Calculated properties

La7Os4C9 (C2/m) by r²SCAN -> shear modulus of elasticity 47.7 GPa, Young's modulus 125 GPa, Poisson's ratio (μ) 0.31, calculated density 8.35 g cm⁻³, modulus of hydrostatic compression 108 GPa, A^U 1.4
MgRu2Si (Cmcm, #63) by r²SCAN -> shear modulus of elasticity 78.9 GPa, Young's modulus 204 GPa, Poisson's ratio (μ) 0.29, calculated density 7.46 g cm⁻³, modulus of hydrostatic compression 158 GPa, A^U 1.2
LaCu3 (R-3m) by r²SCAN -> shear modulus of elasticity 27.7 GPa, Young's modulus 74.8 GPa, Poisson's ratio (μ) 0.35, calculated density 7.34 g cm⁻³, modulus of hydrostatic compression 81.7 GPa, A^U 1.5
Au2Mg7Pt2 (Imm2, #44) by r²SCAN -> shear modulus of elasticity 30.1 GPa, Young's modulus 79.8 GPa, Poisson's ratio (μ) 0.33, calculated density 7.93 g cm⁻³, modulus of hydrostatic compression 74.5 GPa, A^U 0.98
Cu2Ge2ScY (P-3m1, #164) by r²SCAN -> shear modulus of elasticity 62.8 GPa, Young's modulus 156 GPa, Poisson's ratio (μ) 0.24, calculated density 6.35 g cm⁻³, modulus of hydrostatic compression 95.8 GPa, A^U 0.57
CuGeSc2 (P21/m, #11) by r²SCAN -> shear modulus of elasticity 54.0 GPa, Young's modulus 136 GPa, Poisson's ratio (μ) 0.26, calculated density 5.10 g cm⁻³, modulus of hydrostatic compression 93.2 GPa, A^U 0.77
Ti2Zn2Al (Cmmm) by r²SCAN -> shear modulus of elasticity 73.3 GPa, Young's modulus 182 GPa, Poisson's ratio (μ) 0.24, calculated density 5.46 g cm⁻³, modulus of hydrostatic compression 116 GPa, A^U 0.48
N2SrZr (P4/nmm, #129) by r²SCAN -> shear modulus of elasticity 43.3 GPa, Young's modulus 116 GPa, Poisson's ratio (μ) 0.33, calculated density 5.05 g cm⁻³, modulus of hydrostatic compression 116 GPa, A^U 2.8
B6LaMn2 (Immm, #71) by r²SCAN -> shear modulus of elasticity 177 GPa, Young's modulus 407 GPa, Poisson's ratio (μ) 0.15, calculated density 5.99 g cm⁻³, modulus of hydrostatic compression 191 GPa, A^U 0.16
O5PRe (C2/c, #15) by r²SCAN -> shear modulus of elasticity 48.0 GPa, Young's modulus 119 GPa, Poisson's ratio (μ) 0.24, calculated density 4.82 g cm⁻³, modulus of hydrostatic compression 65.5 GPa, A^U 1.2
BaHf4N6 (Cmcm, #63) by r²SCAN -> shear modulus of elasticity 110 GPa, Young's modulus 278 GPa, Poisson's ratio (μ) 0.26, calculated density 10.4 g cm⁻³, modulus of hydrostatic compression 192 GPa, A^U 0.27
ErOF (R-3m) by r²SCAN -> shear modulus of elasticity 75.5 GPa, Young's modulus 196 GPa, Poisson's ratio (μ) 0.30, calculated density 8.91 g cm⁻³, modulus of hydrostatic compression 159 GPa, A^U 0.67; vs measured: ErOF (phase not stated): density = 8.65 g/cm³
C10H22Cl2N2O4 (P-1) by r²SCAN+rVV10 -> shear modulus of elasticity 4.1 GPa, Young's modulus 11.1 GPa, Poisson's ratio (μ) 0.35, calculated density 1.39 g cm⁻³, modulus of hydrostatic compression 11.0 GPa, A^U 5.7
C6H2KN3O7 (P21/m, #11) by r²SCAN+rVV10 -> shear modulus of elasticity 6.6 GPa, Young's modulus 18.1 GPa, Poisson's ratio (μ) 0.37, calculated density 2.11 g cm⁻³, modulus of hydrostatic compression 19.7 GPa, A^U 13
La3Al2O7 (I4/mmm) by r²SCAN -> shear modulus of elasticity 107 GPa, Young's modulus 271 GPa, Poisson's ratio (μ) 0.26, calculated density 6.73 g cm⁻³, modulus of hydrostatic compression 189 GPa, A^U 0.12
YZn12 (I4/mmm) by r²SCAN -> shear modulus of elasticity 60.6 GPa, Young's modulus 150 GPa, Poisson's ratio (μ) 0.24, calculated density 7.39 g cm⁻³, modulus of hydrostatic compression 94.6 GPa, A^U 0.20
GaSe8Ti3V (R3m, #160) by r²SCAN -> shear modulus of elasticity 35.0 GPa, Young's modulus 87.3 GPa, Poisson's ratio (μ) 0.25, calculated density 5.23 g cm⁻³, modulus of hydrostatic compression 57.5 GPa, A^U 0.20
CdRbTbTe3 (Cmcm, #63) by r²SCAN+rVV10 -> shear modulus of elasticity 13.5 GPa, Young's modulus 33.9 GPa, Poisson's ratio (μ) 0.25, calculated density 5.82 g cm⁻³, modulus of hydrostatic compression 21.1 GPa, A^U 2.1
CaIn9Sc2 (P4/mmm, #123) by r²SCAN -> shear modulus of elasticity 24.9 GPa, Young's modulus 64.9 GPa, Poisson's ratio (μ) 0.30, calculated density 6.82 g cm⁻³, modulus of hydrostatic compression 54.7 GPa, A^U 0.02
Si2Y5Zn (I4/mcm, #140) by r²SCAN -> shear modulus of elasticity 37.8 GPa, Young's modulus 94.5 GPa, Poisson's ratio (μ) 0.25, calculated density 4.69 g cm⁻³, modulus of hydrostatic compression 63.4 GPa, A^U 0.08
O11Pd4Sr4 (Pm, #6) by r²SCAN -> shear modulus of elasticity 53.4 GPa, Young's modulus 141 GPa, Poisson's ratio (μ) 0.33, calculated density 6.38 g cm⁻³, modulus of hydrostatic compression 134 GPa, A^U 0.46
BaCu2S2 (I41/amd, #141) by r²SCAN -> shear modulus of elasticity 12.5 GPa, Young's modulus 34.1 GPa, Poisson's ratio (μ) 0.36, calculated density 4.36 g cm⁻³, modulus of hydrostatic compression 40.6 GPa, A^U 2.9
AsSbSc2Zr2 (I4mm, #107) by r²SCAN -> shear modulus of elasticity 46.4 GPa, Young's modulus 119 GPa, Poisson's ratio (μ) 0.29, calculated density 6.05 g cm⁻³, modulus of hydrostatic compression 92.0 GPa, A^U 0.84
Br4ORb6 (R-3c, #167) by r²SCAN+rVV10 -> shear modulus of elasticity 9.0 GPa, Young's modulus 22.5 GPa, Poisson's ratio (μ) 0.25, calculated density 3.58 g cm⁻³, modulus of hydrostatic compression 14.8 GPa, A^U 0.26
MgSnZn (F-43m, #216) by r²SCAN -> shear modulus of elasticity 30.4 GPa, Young's modulus 77.5 GPa, Poisson's ratio (μ) 0.27, calculated density 5.34 g cm⁻³, modulus of hydrostatic compression 57.2 GPa, A^U 0.21
CaLaGa3S7 (P21) by r²SCAN -> shear modulus of elasticity 22.6 GPa, Young's modulus 59.4 GPa, Poisson's ratio (μ) 0.31, calculated density 3.54 g cm⁻³, modulus of hydrostatic compression 52.6 GPa, A^U 0.64
C6H14N4O2 (C2/c, #15) by r²SCAN+rVV10 -> shear modulus of elasticity 13.1 GPa, Young's modulus 33.3 GPa, Poisson's ratio (μ) 0.27, calculated density 1.46 g cm⁻³, modulus of hydrostatic compression 17.9 GPa, A^U 8.0
Mg14CoMnO16 (P4/mmm) by r²SCAN+U -> shear modulus of elasticity 125 GPa, Young's modulus 300 GPa, Poisson's ratio (μ) 0.20, calculated density 3.90 g cm⁻³, modulus of hydrostatic compression 168 GPa, A^U 0.16
AsNa3 (P63/mmc, #194) by r²SCAN -> shear modulus of elasticity 15.8 GPa, Young's modulus 39.0 GPa, Poisson's ratio (μ) 0.24, calculated density 2.42 g cm⁻³, modulus of hydrostatic compression 24.8 GPa, A^U 0.59; vs measured: density = 2.36 g/cm³, bulk modulus = 24.5 GPa (α)
Sc6Se5 (C2/m, #12) by r²SCAN -> shear modulus of elasticity 38.0 GPa, Young's modulus 98.0 GPa, Poisson's ratio (μ) 0.29, calculated density 4.72 g cm⁻³, modulus of hydrostatic compression 77.8 GPa, A^U 0.99
GaAlSeS (P3m1) by r²SCAN+rVV10 -> shear modulus of elasticity 19.3 GPa, Young's modulus 48.3 GPa, Poisson's ratio (μ) 0.25, calculated density 3.71 g cm⁻³, modulus of hydrostatic compression 25.7 GPa, A^U 4.7
AsCaRh (P-62m, #189) by r²SCAN -> shear modulus of elasticity 62.7 GPa, Young's modulus 157 GPa, Poisson's ratio (μ) 0.25, calculated density 6.54 g cm⁻³, modulus of hydrostatic compression 103 GPa, A^U 0.02